| compound | space group | case | method | result | lab value |
|---|---|---|---|---|---|
| NbSTe | P3m1 | - | r2SCAN+rVV10 | crystal density 5.921 g cm⁻³; average nearest-neighbor distance ⟨d$_{NN}$⟩ 2.584 angstrom; unit-cell parameter a 3.530 angstrom; length of lattice vector c 13.13 angstrom; ⟨d$_{NN}$⟩ (Nb site, 3-fold coordination) 2.470 angstrom | - |
| CaAgP | P6$_3$/mmc | - | r²SCAN | crystal density 4.743 g cm⁻³; average nearest-neighbor distance ⟨d$_{NN}$⟩ 2.716 angstrom; unit-cell parameter a 4.322 angstrom; length of lattice vector c 7.745 angstrom; ⟨d$_{NN}$⟩ (P site, 10-fold coordination) 3.031 angstrom | - |
| Y6InSnC2 | Fm-3m | - | r²SCAN | crystal density 5.578 g cm⁻³; average nearest-neighbor distance ⟨d$_{NN}$⟩ 2.654 angstrom; unit-cell parameter a 9.802 angstrom; ⟨d$_{NN}$⟩ (In site, 12-fold coordination) 3.466 angstrom | - |
| HfCu2Si2 | I4/mmm | - | r²SCAN | crystal density 8.569 g cm⁻³; average nearest-neighbor distance ⟨d$_{NN}$⟩ 2.409 angstrom; unit-cell parameter a 3.709 angstrom; length of lattice vector c 10.19 angstrom; ⟨d$_{NN}$⟩ (Cu site, 4-fold coordination) 2.334 angstrom | - |
| In6BiSbTe4 | C2/m | - | GGA-PBEsol | crystal density 7.318 g cm⁻³; average nearest-neighbor distance ⟨d$_{NN}$⟩ 3.037 angstrom; unit-cell parameter a 22.56 angstrom; unit-cell edge length b 4.334 angstrom; length of lattice vector c 7.529 angstrom; conventional unit cell angle β 109.4 degrees | - |
| MgSnN$_2$ | I-42d | - | r²SCAN | crystal density 5.091 g cm⁻³; average nearest-neighbor distance ⟨d$_{NN}$⟩ 2.079 angstrom; unit-cell parameter a 4.830 angstrom; length of lattice vector c 9.563 angstrom; ⟨d$_{NN}$⟩ (Mg site, 4-fold coordination) 2.096 angstrom | - |
| tetragonal BaPdAlSi₂ | I4̄m2 | - | r²SCAN | crystal density 5.388 g cm⁻³; average nearest-neighbor distance ⟨d$_{NN}$⟩ 2.720 angstrom; unit-cell parameter a 4.336 angstrom; length of lattice vector c 10.72 angstrom; ⟨d$_{NN}$⟩ (Ba site, 16-fold coordination) 3.389 angstrom | - |
| ScGe$_2$SbSe$_2$S$_3$ | Cm | - | HSE | crystal density 4.248 g cm⁻³; average nearest-neighbor distance ⟨d$_{NN}$⟩ 2.485 angstrom; unit-cell parameter a 12.50 angstrom; unit-cell edge length b 5.508 angstrom; length of lattice vector c 8.787 angstrom; conventional unit cell angle β 133.0 degrees | - |
| Sc$_2$Al | I4/mmm | - | r²SCAN | crystal density 3.045 g cm⁻³; average nearest-neighbor distance ⟨d$_{NN}$⟩ 2.977 angstrom; unit-cell parameter a 3.145 angstrom; length of lattice vector c 12.89 angstrom; ⟨d$_{NN}$⟩ (Sc site, 8-fold coordination) 3.061 angstrom | - |
| InGa7Sb8 | R3m | - | r²SCAN | crystal density 5.527 g cm⁻³; average nearest-neighbor distance ⟨d$_{NN}$⟩ 2.663 angstrom; unit-cell parameter a 4.374 angstrom; length of lattice vector c 85.80 angstrom; ⟨d$_{NN}$⟩ (Sb site, 4-fold coordination) 2.680 angstrom | - |
| Ti3Ru4Ir | R-3m | - | r²SCAN | crystal density 10.72 g cm⁻³; average nearest-neighbor distance ⟨d$_{NN}$⟩ 2.557 angstrom; unit-cell parameter a 4.293 angstrom; length of lattice vector c 21.54 angstrom; ⟨d$_{NN}$⟩ (Ir site, 8-fold coordination) 2.715 angstrom | - |
| V$_5$Sn | Cmmm | - | r²SCAN | crystal density 7.154 g cm⁻³; average nearest-neighbor distance ⟨d$_{NN}$⟩ 2.551 angstrom; unit-cell parameter a 4.346 angstrom; unit-cell edge length b 12.48 angstrom; length of lattice vector c 3.196 angstrom; ⟨d$_{NN}$⟩ (Sn site, 14-fold coordination) 2.872 angstrom | - |
| Sr$_2$LuPO$_6$ | Fm-3m | input structure in space group R-3 | r²SCAN | crystal density 6.750 g cm⁻³; average nearest-neighbor distance ⟨d$_{NN}$⟩ 1.976 angstrom; unit-cell parameter a 7.773 angstrom; minimum Lu–neighbor distance d$_{min}$ 2.160 angstrom | - |
| PtZnSi | F-43m | - | r²SCAN | crystal density 9.802 g cm⁻³; average nearest-neighbor distance ⟨d$_{NN}$⟩ 2.513 angstrom; unit-cell parameter a 5.804 angstrom; ⟨d$_{NN}$⟩ (Zn site, 4-fold coordination) 2.513 angstrom | - |
| hcp Al | P63/mmc | - | GGA-PBEsol | crystal density 2.752 g cm⁻³; average nearest-neighbor distance ⟨d$_{NN}$⟩ 2.841 angstrom; unit-cell parameter a 2.849 angstrom; length of lattice vector c 4.633 angstrom; mean Al–neighbor distance (12 nearest neighbors) 2.845 angstrom | Al (phase not stated): density = 2.7 g/cm³ (293 K, cubic) |
| half-Heusler TiPdGe | - | +0.75% isotropic strain within the (110) plane | r²SCAN | crystal density 7.200 g cm⁻³; average nearest-neighbor distance ⟨d$_{NN}$⟩ 2.565 angstrom; shortest Pd–neighbor distance in the first coordination shell 2.564 angstrom; first-shell Pd bond distance (max.) 2.578 angstrom; out-of-plane strain ε$_⊥$ for the (110) orientation -0.660 % | - |
| CaF2-type PtGa$_2$ | - | +1% axial strain in the [001] direction | r²SCAN | crystal density 10.63 g cm⁻³; average nearest-neighbor distance ⟨d$_{NN}$⟩ 2.570 angstrom; shortest Pt–neighbor distance in the first coordination shell 2.570 angstrom; first-shell Pt bond distance (max.) 2.570 angstrom; mean ε$_{trans}$ -0.453 % | - |
| Ta$_2$WTi$_2$ | I4mm | - | r²SCAN | crystal density 12.47 g cm⁻³; average nearest-neighbor distance ⟨d$_{NN}$⟩ 2.783 angstrom; unit-cell parameter a 3.211 angstrom; length of lattice vector c 16.57 angstrom; ⟨d$_{NN}$⟩ (Ti site, 8-fold coordination) 2.830 angstrom | - |
| B82-Zr$_2$Al | P6$_3$/mmc | - | r²SCAN | crystal density 5.637 g cm⁻³; average nearest-neighbor distance ⟨d$_{NN}$⟩ 2.875 angstrom; unit-cell parameter a 4.899 angstrom; length of lattice vector c 5.936 angstrom; average distance from the Zr site to the atoms in its nearest-neighbour shell 3.114 angstrom | a = 4.894, c = 5.928 Å (hexagonal); Zr2Al (phase not stated): density = 5.654 g/cm³ (X-ray density) |
| MgO2 | Cmcm | - | HSE | crystal density 3.051 g cm⁻³; average nearest-neighbor distance ⟨d$_{NN}$⟩ 1.693 angstrom; unit-cell parameter a 4.071 angstrom; unit-cell edge length b 7.256 angstrom; length of lattice vector c 4.150 angstrom; ⟨d$_{NN}$⟩ (Mg site, 8-fold coordination) 2.157 angstrom | MgO2 (Pa-3): density = 3.3 g/cm³ |
| ordered LiBa$_{0.5}$Sr$_{0.5}$Sb | P-3m1 | - | r²SCAN | crystal density 4.443 g cm⁻³; average nearest-neighbor distance ⟨d$_{NN}$⟩ 3.052 angstrom; unit-cell parameter a 4.867 angstrom; length of lattice vector c 8.789 angstrom; ⟨d$_{NN}$⟩ (Sr site, 12-fold coordination) 3.453 angstrom | - |
| AuPt2Sn | P4/mmm | - | r²SCAN | crystal density 17.22 g cm⁻³; average nearest-neighbor distance ⟨d$_{NN}$⟩ 2.877 angstrom; unit-cell parameter a 4.114 angstrom; length of lattice vector c 4.022 angstrom; ⟨d$_{NN}$⟩ (Au site, 12-fold coordination) 2.887 angstrom | - |
| LaCuGa$_2$Al$_4$ | P4/mmm | - | r²SCAN | crystal density 5.048 g cm⁻³; average nearest-neighbor distance ⟨d$_{NN}$⟩ 2.601 angstrom; unit-cell parameter a 4.294 angstrom; length of lattice vector c 8.026 angstrom; ⟨d$_{NN}$⟩ (Cu site, 8-fold coordination) 2.529 angstrom | - |
| Mo$_3$Si$_4$C$_7$ | R3m | - | r²SCAN | crystal density 5.049 g cm⁻³; average nearest-neighbor distance ⟨d$_{NN}$⟩ 1.926 angstrom; unit-cell parameter a 3.106 angstrom; length of lattice vector c 57.18 angstrom; ⟨d$_{NN}$⟩ (Mo site, 4-fold coordination) 2.035 angstrom | - |
| ordered Cs$_{1.5}$Rb$_{0.5}$N$_3$Cl | P4 | - | r²SCAN | crystal density 3.478 g cm⁻³; average nearest-neighbor distance ⟨d$_{NN}$⟩ 2.247 angstrom; unit-cell parameter a 6.158 angstrom; length of lattice vector c 8.047 angstrom; ⟨d$_{NN}$⟩ (Cl site, 18-fold coordination) 3.963 angstrom | - |
| LuCd$_2$ | P6/mmm | - | GGA-PBEsol | crystal density 9.909 g cm⁻³; average nearest-neighbor distance ⟨d$_{NN}$⟩ 2.940 angstrom; unit-cell parameter a 4.829 angstrom; length of lattice vector c 3.318 angstrom; ⟨d$_{NN}$⟩ (Lu site, 14-fold coordination) 3.255 angstrom | - |
| Cr5NiPt2N2 | I4/mmm | - | r²SCAN | crystal density 10.26 g cm⁻³; average nearest-neighbor distance ⟨d$_{NN}$⟩ 2.110 angstrom; unit-cell parameter a 5.537 angstrom; length of lattice vector c 7.785 angstrom; mean Ni–neighbor distance (2 nearest neighbors) 1.928 angstrom; mean Cr–neighbor distance (2 nearest neighbors) 1.959 angstrom | - |
| La$_2$PdCuAl$_4$ | Amm2 | - | r²SCAN | crystal density 5.481 g cm⁻³; average nearest-neighbor distance ⟨d$_{NN}$⟩ 2.657 angstrom; unit-cell parameter a 7.037 angstrom; unit-cell edge length b 4.183 angstrom; length of lattice vector c 11.44 angstrom; ⟨d$_{NN}$⟩ (La site, 17-fold coordination) 3.506 angstrom | - |
| RhCu$_2$Al$_4$ | Cmmm | - | r²SCAN | crystal density 5.629 g cm⁻³; average nearest-neighbor distance ⟨d$_{NN}$⟩ 2.525 angstrom; unit-cell parameter a 6.083 angstrom; unit-cell edge length b 8.074 angstrom; length of lattice vector c 4.059 angstrom; ⟨d$_{NN}$⟩ (Rh site, 12-fold coordination) 2.650 angstrom | - |
| Ba$_2$CaSnSeS$_3$ | Pm | - | r²SCAN | crystal density 4.317 g cm⁻³; average nearest-neighbor distance ⟨d$_{NN}$⟩ 2.984 angstrom; unit-cell parameter a 7.514 angstrom; unit-cell edge length b 4.349 angstrom; length of lattice vector c 7.598 angstrom; conventional unit cell angle β 109.5 degrees | - |
| ordered Ti$_{0.5}$Hf$_{0.5}$B | Amm2 | - | r²SCAN | crystal density 8.734 g cm⁻³; average nearest-neighbor distance ⟨d$_{NN}$⟩ 2.140 angstrom; unit-cell parameter a 3.137 angstrom; unit-cell edge length b 3.396 angstrom; length of lattice vector c 8.853 angstrom; ⟨d$_{NN}$⟩ (Hf site, 7-fold coordination) 2.492 angstrom | - |
| CdPbTeO6 | P312 | - | HSE | crystal density 7.432 g cm⁻³; average nearest-neighbor distance ⟨d$_{NN}$⟩ 2.003 angstrom; unit-cell parameter a 5.393 angstrom; length of lattice vector c 4.819 angstrom; ⟨d$_{NN}$⟩ (Pb site, 6-fold coordination) 2.150 angstrom | - |